pristine W(110), tetrakis(dimethylamido)hafnium adsorbed on a full inhibitor layer of pentanenitrile (bound by BuCN → C5H8N* + ½ H2; 2.7 per nm²), less one molecule per cell,, 1.48 nm² cell by transition-state theory on rev-vdW-DF2//r²SCAN+rVV10 (remark: not checked against measurements; its electronic state is in doubt; with estimated vibrations) → Arrhenius parameter E$_a$ of molecular desorption at 250 °C 0.78 eV, lg(k$_{des}$/s⁻¹), molecular desorption, T = 150 °C 9.8, lg(k$_{des}$/s⁻¹), molecular desorption, T = 250 °C 11.6, lg(k$_{des}$/s⁻¹), molecular desorption, T = 350 °C 12.8
clean c-TaN(100), distorted, MoO2Cl2 adsorbed on a full inhibitor layer of (dimethylamino)trimethylsilane (bound by SiMe3(NMe2) → SiC5H14N* + ½ H2; 1.9 per nm²), less one molecule per cell,, 1.54 nm² cell by transition-state theory on optB88-vdW//r²SCAN+rVV10 (remark: not checked against measurements; a better pose may have been missed; its electronic state is in doubt; the ideal slab's distortion is peculiar to this cell; with estimated vibrations) → Arrhenius parameter E$_a$ of molecular desorption at 400 °C 4.98 eV, lg(k$_{des}$/s⁻¹), molecular desorption, T = 250 °C -28.2, lg(k$_{des}$/s⁻¹), molecular desorption, T = 400 °C -17.5, lg(k$_{des}$/s⁻¹), molecular desorption, T = 550 °C -10.7
bare TiN(100), (cyclopentadienyl)indium adsorbed on a full inhibitor layer of aniline (bound by aniline → C6H6N* + ½ H2; 4.5 per nm²), less one molecule per cell,, 1.78 nm² cell by transition-state theory on rev-vdW-DF2//r²SCAN+rVV10 (remark: not checked against measurements; its electronic state is in doubt; with estimated vibrations) → Arrhenius parameter E$_a$ of molecular desorption at 250 °C 0.34 eV, lg(k$_{des}$/s⁻¹), molecular desorption, T = 150 °C 12.0, lg(k$_{des}$/s⁻¹), molecular desorption, T = 250 °C 12.8
bare Co(0001), tetraisopropoxohafnium adsorbed, 1.47 nm² cell by transition-state theory on rev-vdW-DF2//r²SCAN+rVV10 (remark: this method missed its lab check on desorption) → Arrhenius parameter E$_a$ of molecular desorption at 250 °C 1.92 eV, lg(k$_{des}$/s⁻¹), molecular desorption, T = 150 °C -1.1, lg(k$_{des}$/s⁻¹), molecular desorption, T = 250 °C 3.3, lg(k$_{des}$/s⁻¹), molecular desorption, T = 350 °C 6.2, lg(k$_{des}$/s⁻¹), molecular desorption, T = 450 °C 8.3
hydroxyl-covered ($\bar{1}$11) face of monoclinic-phase HfO$_2$ with 2.3 singly coordinated and 2.3 bridging OH species per nm², MoO2Cl2 adsorbed on a full inhibitor layer of butanethiol (bound by BuSH + OH* → C4H9S* + H2O; 3.8 per nm²), 1.31 nm² cell by transition-state theory on optB88-vdW//r²SCAN+rVV10 (remark: not checked against measurements; with estimated vibrations) → Arrhenius parameter E$_a$ of molecular desorption at 400 °C 0.96 eV, lg(k$_{des}$/s⁻¹), molecular desorption, T = 250 °C 7.8, lg(k$_{des}$/s⁻¹), molecular desorption, T = 400 °C 9.9, lg(k$_{des}$/s⁻¹), molecular desorption, T = 550 °C 11.2
a-SiO$_2$ (4.1 OH/nm²), MoCl5 adsorbed on a full inhibitor layer of (dimethylamino)dimethyl(3,3,3-trifluoropropyl)silane (bound by SiMe2(C2H4CF3)(NMe2) + H* → SiC5H10F3* + C2H7N; 2.1 per nm²), 1.45 nm² cell by transition-state theory on HSE06-D3(BJ)//r²SCAN+rVV10 (remark: not checked against measurements; one patch of a glass that a learned potential made; the slab has a lower form; with estimated vibrations) → Arrhenius parameter E$_a$ of molecular desorption at 400 °C 0.54 eV, lg(k$_{des}$/s⁻¹), molecular desorption, T = 250 °C 11.3, lg(k$_{des}$/s⁻¹), molecular desorption, T = 400 °C 12.5, lg(k$_{des}$/s⁻¹), molecular desorption, T = 550 °C 13.2
pristine Ru(0001), H2 adsorbed on a full inhibitor layer of CF3COOH (bound by CF3COOH → C2O2F3* + ½ H2; 6.3 per nm²), 1.57 nm² cell by transition-state theory on r²SCAN+rVV10 (remark: this method missed its lab check on layers' densities and losses) → Arrhenius parameter E$_a$ of molecular desorption at 250 °C 0.54 eV, log10(A$_{des}$ / s⁻¹) for molecular desorption at 250 °C 15.3, lg(k$_{des}$/s⁻¹), molecular desorption, T = 150 °C 8.9, lg(k$_{des}$/s⁻¹), molecular desorption, T = 250 °C 10.1, lg(k$_{des}$/s⁻¹), molecular desorption, T = 350 °C 11.0, lg(k$_{des}$/s⁻¹), molecular desorption, T = 450 °C 11.5
bare Cu(111), tricarbonyl(trimethylenemethane)ruthenium adsorbed on a full inhibitor layer of (dimethylamino)dimethyl(octyl)silane (bound by SiMe2(nOct)(NMe2) → SiC12H28N* + ½ H2; 1.3 per nm²), less one molecule per cell,, 1.48 nm² cell by transition-state theory on r²SCAN+rVV10 (remark: not checked against measurements; with estimated vibrations) → Arrhenius parameter E$_a$ of molecular desorption at 250 °C 1.25 eV, log10(A$_{des}$ / s⁻¹) for molecular desorption at 250 °C 18.1, lg(k$_{des}$/s⁻¹), molecular desorption, T = 150 °C 3.2, lg(k$_{des}$/s⁻¹), molecular desorption, T = 250 °C 6.0, lg(k$_{des}$/s⁻¹), molecular desorption, T = 350 °C 7.9
amorphous Al2O3 with 7.2 OH per nm², trimethylindium adsorbed on a full inhibitor layer of (dimethylamino)trimethylsilane (bound by SiMe3(NMe2) + H* → SiC3H9* + C2H7N; 2.7 per nm²), 1.11 nm² cell by transition-state theory on r²SCAN+rVV10 (remark: not checked against measurements; one patch of a glass that a learned potential made; the slab has a lower form; with estimated vibrations) → Arrhenius parameter E$_a$ of molecular desorption at 250 °C 0.59 eV, log10(A$_{des}$ / s⁻¹) for molecular desorption at 250 °C 16.3, lg(k$_{des}$/s⁻¹), molecular desorption, T = 150 °C 9.3, lg(k$_{des}$/s⁻¹), molecular desorption, T = 250 °C 10.7, lg(k$_{des}$/s⁻¹), molecular desorption, T = 350 °C 11.6
Si(110) at 1 ML H coverage (one H on every top-layer Si), tetrakis(ethylmethylamido)hafnium adsorbed, 1.25 nm² cell by transition-state theory on optB88-vdW//r²SCAN+rVV10 (remark: not checked against measurements; crowded by its periodic images) → Arrhenius parameter E$_a$ of molecular desorption at 250 °C 0.94 eV, lg(k$_{des}$/s⁻¹), molecular desorption, T = 150 °C 7.7, lg(k$_{des}$/s⁻¹), molecular desorption, T = 250 °C 9.9, lg(k$_{des}$/s⁻¹), molecular desorption, T = 350 °C 11.3, lg(k$_{des}$/s⁻¹), molecular desorption, T = 450 °C 12.3
hydroxylated monoclinic ZrO$_2$($\bar{1}$11) facet bearing 4.5 bridging OH groups per square nanometer, (1,3-cyclohexadiene)(p-cymene)ruthenium adsorbed, 1.33 nm² cell by transition-state theory on r²SCAN+rVV10 (remark: not checked against measurements) → Arrhenius parameter E$_a$ of molecular desorption at 250 °C 1.08 eV, log10(A$_{des}$ / s⁻¹) for molecular desorption at 250 °C 18.8, lg(k$_{des}$/s⁻¹), molecular desorption, T = 150 °C 5.9, lg(k$_{des}$/s⁻¹), molecular desorption, T = 250 °C 8.4, lg(k$_{des}$/s⁻¹), molecular desorption, T = 350 °C 10.0, lg(k$_{des}$/s⁻¹), molecular desorption, T = 450 °C 11.2
bare WC(0001), ending in W, tricarbonyl(trimethylenemethane)ruthenium adsorbed, 0.88 nm² cell by transition-state theory on r²SCAN+rVV10 (remark: not checked against measurements; the adsorbed molecule has a nearly broken bond) → Arrhenius parameter E$_a$ of molecular desorption at 250 °C 6.45 eV, log10(A$_{des}$ / s⁻¹) for molecular desorption at 250 °C 20.4, lg(k$_{des}$/s⁻¹), molecular desorption, T = 150 °C -56.4, lg(k$_{des}$/s⁻¹), molecular desorption, T = 250 °C -41.7, lg(k$_{des}$/s⁻¹), molecular desorption, T = 350 °C -31.8, lg(k$_{des}$/s⁻¹), molecular desorption, T = 450 °C -24.6
β-Si3N4(0001) with 6.0 OH and 6.0 NH per nm², carrying the product of O-H* + Mo(PhEt)2 → O-Mo(PhEt)(PhEt·H)*, H2 adsorbed, 1.50 nm² cell by transition-state theory on optB88-vdW//r²SCAN+rVV10 (remark: not checked against measurements; the reference surface relaxed to a lower form; the slab has a lower form) → Arrhenius parameter E$_a$ of molecular desorption at 250 °C 0.01 eV, lg(k$_{des}$/s⁻¹), molecular desorption, T = 150 °C 12.6, lg(k$_{des}$/s⁻¹), molecular desorption, T = 250 °C 12.7, lg(k$_{des}$/s⁻¹), molecular desorption, T = 350 °C 12.7, lg(k$_{des}$/s⁻¹), molecular desorption, T = 450 °C 12.7
hydroxylated hexagonal La$_2$O$_3$(0001) slab with a surface OH concentration of 10.0 nm⁻², bis(ethylcyclopentadienyl)ruthenium adsorbed on a full inhibitor layer of aniline (bound by aniline + OH* → C6H6N* + H2O; 3.3 per nm²), 1.20 nm² cell by transition-state theory on rev-vdW-DF2//r²SCAN+rVV10 (remark: not checked against measurements; the slab has a lower form; the surface has many forms, and lower ones may exist; with estimated vibrations) → Arrhenius parameter E$_a$ of molecular desorption at 250 °C 0.58 eV, lg(k$_{des}$/s⁻¹), molecular desorption, T = 150 °C 11.3, lg(k$_{des}$/s⁻¹), molecular desorption, T = 250 °C 12.6
CoSi$_2$(111) terminating in a Si-Co-Si sandwich layer, without adsorbates, tricarbonyl(trimethylenemethane)ruthenium adsorbed, 1.10 nm² cell by transition-state theory on optB88-vdW//r²SCAN+rVV10 (remark: not checked against measurements; a lower, reacted state exists; includes a rearrangement of the surface; the adsorbed molecule has a nearly broken bond) → Arrhenius parameter E$_a$ of molecular desorption at 250 °C 2.28 eV, lg(k$_{des}$/s⁻¹), molecular desorption, T = 150 °C -6.9, lg(k$_{des}$/s⁻¹), molecular desorption, T = 250 °C -1.7, lg(k$_{des}$/s⁻¹), molecular desorption, T = 350 °C 1.9, lg(k$_{des}$/s⁻¹), molecular desorption, T = 450 °C 4.4
bare Pt(111), HfCl4 adsorbed on a full inhibitor layer of pyridine (bound by pyridine → C5H4N* + ½ H2; 4.2 per nm²), less one molecule per cell,, 1.67 nm² cell by transition-state theory on optB88-vdW//r²SCAN+rVV10 (remark: not checked against measurements; it binds more strongly between the inhibitors; rates may be too high at low temperature; with estimated vibrations) → Arrhenius parameter E$_a$ of molecular desorption at 250 °C 0.85 eV, lg(k$_{des}$/s⁻¹), molecular desorption, T = 150 °C 7.0, lg(k$_{des}$/s⁻¹), molecular desorption, T = 250 °C 8.9, lg(k$_{des}$/s⁻¹), molecular desorption, T = 350 °C 10.3
model native oxide of Mo: a-MoO$_3$, 4.1 OH nm⁻², bis(ethylbenzene)molybdenum adsorbed, 1.46 nm² cell by transition-state theory on HSE06-D3(BJ)//r²SCAN+rVV10 (remark: not checked against measurements; one patch of a glass that a learned potential made) → Arrhenius parameter E$_a$ of molecular desorption at 250 °C 2.32 eV, lg(k$_{des}$/s⁻¹), molecular desorption, T = 150 °C -8.8, lg(k$_{des}$/s⁻¹), molecular desorption, T = 250 °C -3.5, lg(k$_{des}$/s⁻¹), molecular desorption, T = 350 °C 0.1, lg(k$_{des}$/s⁻¹), molecular desorption, T = 450 °C 2.6